Calculated properties

Zn5STe4 [I-4]
functional: optPBE-vdW
threshold energy for strong absorption (10 per micrometer): 2.334 eV
R(589 nm): 31.11 %
index of refraction n for 589 nm light: 3.497
Im(ñ) at 589 nm: 0.290
index of refraction n for 193 nm light: 1.392
Im(ñ) at 193 nm: 2.326

Al2Ba2O5 [P4/mmm]
functional: TM
average electron effective mass: 0.67 m₀

CH4N2S [P21212]
functional: r²SCAN+D3(BJ)
average electron effective mass: 1.16 m₀

InAlCu4S6 [Cm]
functional: DFT (PBEsol)
mean atomic volume: 19 Å³/atom

AgNi [Pmma]
functional: EAM (force field)
incompressibility: 125 GPa

Pt2TiS3Se3 [P3m1], +0.8% biaxial strain in the (0001) plane
functional: r²SCAN+D3(BJ)
mean atomic volume: 21 Å³/atom

CS2 [Cmce], -2.4% biaxial strain in the (001) plane, other dimensions held
functional: HSE06+D3
threshold energy for strong absorption (10 per micrometer): 4.277 eV
R(589 nm): 12.01 %
index of refraction n for 589 nm light: 2.061
Im(ñ) at 589 nm: 0.000
index of refraction n for 193 nm light: 0.147
Im(ñ) at 193 nm: 0.671

Sn3TaS2Se6 [P3m1], at 3 GPa
functional: HSE06+D3(BJ)
density of states N(E) averaged over approximately E_F ± 0.4 eV: 0.139 states/eV per atom

NiSrO3 [Pm-3m]
functional: hybrid DFT (HSE06)
remark: doubtful
maximum local spin moment: 1.034 μ_B

Cr2Ta5 [R-3m], +0.75% biaxial strain in the (0001) plane
functional: DFT (r2SCAN)
density of states N(E) averaged over approximately E_F ± 0.2 eV: 1.003 states/eV per atom
E(ε) − E(0): 1.840 meV per atom
half-trace of the in-plane stress tensor (compression negative): 2.344 GPa

Al5InAs5Sb [Cm], on the lattice of InAl5P5Sb
functional: DFT (r2SCAN)
remark: doubtful
average electron effective mass: 0.31 m₀

SnAg5Sb [P4/mmm]
functional: vdW-DF-cx
calculated band gap E_g: 0.0 eV

Al2CuNi [Cmme]
functional: hybrid DFT (HSE06)
mean atomic volume: 13 Å³/atom

Pb2GeBr6 [R-3m]
functional: rVV10
remark: doubtful
hole eff. mass (directional harmonic avg.): 0.899 m₀

Sn3Cu5Ni4 [P3m1], +1% biaxial strain in the (11-20) plane
functional: r²SCAN+rVV10
density of states N(E) averaged over approximately E_F ± 0.4 eV: 0.450 states/eV per atom
E(ε) − E(0): 1.916 meV per atom
half-trace of the in-plane stress tensor (compression negative): 2.358 GPa

In3P2Sb [I4/mmm], at 2 GPa
functional: r²SCAN+SOC
calculated band gap E_g: 0.0 eV

HgLi2SiS3Se [Cm]
functional: DFT (PBEsol)
remark: doubtful
hole eff. mass (directional harmonic avg.): 1.392 m₀

AlInPSb [P-4m2], on the lattice of GaAlPSb
functional: DFT (r2SCAN)
average nearest-neighbor distance: 2.456 Å
mean bond length between the In site and its 4 nearest neighbours: 2.583 Å

MgPb2Se3 [Immm]
functional: DFT (PBEsol)
hole eff. mass (directional harmonic avg.): 0.188 m₀

TaCo2Si2 [I4/mmm]
functional: DFT (r2SCAN)
ρ_calc: 9.461 g/cm^3
average nearest-neighbor distance: 2.317 Å
cell length a: 3.591 Å
unit-cell parameter c: 9.665 Å
mean bond length between the Ta site and its 16 nearest neighbours: 2.898 Å

NaS2TaO7 [Cmcm]
functional: rev-vdW-DF2
remark: doubtful
average electron effective mass: 2.46 m₀

GaNiZr4 [P4/mcc], at 3 GPa
functional: SCAN+rVV10
density of states N(E) averaged over approximately E_F ± 0.4 eV: 1.155 states/eV per atom

Sc2SbS [R-3m]
functional: GAM
mean atomic volume: 21 Å³/atom

Pb3Hg2S4Se [I-4m2]
functional: hybrid DFT (HSE06)
calculated band gap E_g: 1.4 eV